According to HSE06, orthorhombic Sn2Pb3SeTe4 (Imm2) has a calculated minimum vertical band gap of 0.574 eV.